DFT results

Within GGA-PBE, AuFe (No. 166) (fixed NiFe cell) is found to have a magnetic moment of 1.17 μB/atom.
TiZrN2 (No. 123) (under 2 GPa pressure) was studied in PET-MAD-S 1.6 (machine-learned potential), where its volume equals 10.9 Å³/atom.